Relaxed structures from a DFT study of the aqueous cleavage of the Si-O bond of Si(C(CH3)3)(CH3)2-OSiH3 (a cluster model of a silylated oxide or low-k film) by F⁻; 3 further explicit waters

They can include metastable forms and fragments. Learned potentials proposed many of the starting structures.

The reactants' complex (6 C, 1 F, 24 H, 4 O and 2 Si atoms, charge -1, singlet), relaxed in B3LYP-D4 in a continuum of water:
37
pbc="F F F"
C -0.057 -1.421 0.85
C 0.625 -0.127 1.335
C -0.403 0.74 2.086
C 1.787 -0.482 2.283
Si 1.303 0.829 -0.15
C 2.009 2.481 0.353
C 2.556 -0.163 -1.106
O 0.015 1.115 -1.196
Si -0.955 2.367 -1.647
F -2.837 -2.046 -1.945
O -0.558 -1.174 -2.875
O -2.362 -3.965 -0.273
O -3.577 -0.099 -0.399
H -0.896 -1.208 0.171
H -0.458 -1.988 1.71
H 0.646 -2.081 0.316
H -1.242 1.039 1.436
H 0.051 1.66 2.488
H -0.828 0.179 2.938
H 2.305 0.418 2.654
H 1.407 -1.031 3.163
H 2.536 -1.124 1.791
H 2.839 2.344 1.065
H 1.252 3.119 0.837
H 2.402 3.02 -0.525
H 2.872 0.387 -2.007
H 3.451 -0.351 -0.491
H 2.149 -1.136 -1.422
H -0.137 3.477 -2.198
H -1.731 2.877 -0.491
H -1.88 1.874 -2.691
H -0.335 -0.419 -2.299
H -1.427 -1.508 -2.524
H -1.853 -3.559 0.443
H -2.536 -3.218 -0.914
H -3.283 -0.846 -0.992
H -2.849 0.018 0.228

The products' complex (6 C, 1 F, 24 H, 4 O and 2 Si atoms, charge -1, singlet), relaxed in B3LYP-D4 in a continuum of water:
37
pbc="F F F"
C -2.899 -0.693 1.432
C -1.686 -0.561 0.487
C -2.124 -0.872 -0.958
C -1.133 0.876 0.556
Si -0.363 -1.786 1.043
C -0.843 -3.56 0.784
C 0.259 -1.464 2.762
O 2.019 2.176 -1.577
Si 0.96 3.39 -1.562
F 0.95 -1.529 0.048
O 1.365 -0.209 -2.564
O 4.391 2.439 -2.699
O 2.681 0.836 0.624
H -3.696 0.006 1.121
H -2.636 -0.454 2.475
H -3.326 -1.71 1.415
H -2.893 -0.149 -1.283
H -1.282 -0.8 -1.665
H -2.557 -1.881 -1.048
H -0.821 1.15 1.576
H -1.908 1.596 0.238
H -0.265 1.009 -0.108
H -1.09 -3.763 -0.27
H -0.024 -4.232 1.087
H -1.727 -3.804 1.395
H -0.543 -1.648 3.495
H 0.6 -0.424 2.882
H 1.099 -2.137 3.001
H 1.493 4.621 -2.228
H -0.317 3.06 -2.269
H 0.568 3.808 -0.18
H 1.144 -0.726 -1.774
H 1.59 0.698 -2.206
H 4.909 3.005 -2.11
H 3.49 2.365 -2.258
H 2.193 0.004 0.523
H 2.423 1.365 -0.186

An intermediate (6 C, 1 F, 24 H, 4 O and 2 Si atoms, charge -1, singlet), relaxed in B3LYP-D4 in a continuum of water:
37
pbc="F F F"
C -1.181 -2.346 -1.012
C -0.311 -1.193 -1.55
C -0.97 -0.674 -2.841
C 1.08 -1.737 -1.934
Si -0.119 0.164 -0.187
C -1.462 0.268 1.148
C 1.297 1.382 -0.499
O 0.962 -0.82 0.968
Si 1.046 -2.207 1.801
F -1.194 1.452 -1.125
O 0.177 3.531 2.508
O 1.771 1.201 2.697
O -1.484 3.655 0.236
H -2.197 -2.004 -0.758
H -0.76 -2.818 -0.111
H -1.279 -3.143 -1.773
H -1.008 -1.486 -3.591
H -2 -0.328 -2.671
H -0.406 0.161 -3.284
H 0.983 -2.516 -2.713
H 1.609 -2.185 -1.082
H 1.724 -0.942 -2.345
H -1.246 1.119 1.815
H -1.494 -0.635 1.776
H -2.461 0.433 0.719
H 2.284 0.956 -0.265
H 1.17 2.294 0.105
H 1.292 1.695 -1.555
H 1.594 -3.333 0.994
H -0.269 -2.66 2.337
H 1.954 -2.022 2.969
H -0.372 3.517 1.692
H 0.69 2.695 2.501
H 1.644 0.847 3.59
H 1.499 0.468 2.09
H -1.377 2.83 -0.313
H -1.187 4.378 -0.335

A reactant or product on its own (6 C, 18 H, 1 O and 2 Si atoms, singlet), relaxed in B3LYP-D4 in a continuum of water:
27
pbc="F F F"
C 1.562 0.671 -1.296
C 0.723 -0.469 -0.688
C 1.554 -1.193 0.389
C 0.338 -1.471 -1.793
Si -0.854 0.246 0.084
C -1.933 1.071 -1.192
C -1.81 -1.057 1.018
O -0.41 1.438 1.165
Si 0.315 1.786 2.587
H 1.009 1.217 -2.077
H 1.873 1.401 -0.532
H 2.48 0.265 -1.761
H 1.006 -2.042 0.83
H 2.486 -1.592 -0.051
H 1.847 -0.519 1.211
H -0.228 -0.988 -2.606
H -0.276 -2.3 -1.402
H 1.246 -1.915 -2.241
H -2.323 0.333 -1.911
H -1.379 1.838 -1.755
H -2.795 1.558 -0.705
H -2.095 -1.886 0.35
H -1.218 -1.476 1.847
H -2.733 -0.627 1.439
H -0.334 2.983 3.178
H 0.195 0.65 3.537
H 1.756 2.078 2.376

A reactant or product on its own (6 C, 1 F, 15 H and 1 Si atoms, singlet), relaxed in B3LYP-D4 in a continuum of water:
23
pbc="F F F"
C 1.077 0.749 1.595
C 0.684 0.476 0.129
C 0.003 1.728 -0.462
C 1.95 0.147 -0.687
Si -0.528 -0.971 0.045
C -1.01 -1.414 -1.694
C -2.014 -0.737 1.137
F 0.277 -2.285 0.644
H 1.555 -0.127 2.062
H 0.204 1.025 2.209
H 1.796 1.587 1.645
H 0.692 2.59 -0.416
H -0.908 2.003 0.095
H -0.277 1.583 -1.518
H 2.66 0.992 -0.641
H 2.469 -0.744 -0.297
H 1.719 -0.035 -1.749
H -0.128 -1.619 -2.321
H -1.656 -2.306 -1.7
H -1.572 -0.585 -2.156
H -2.596 0.138 0.804
H -1.725 -0.576 2.187
H -2.672 -1.62 1.089
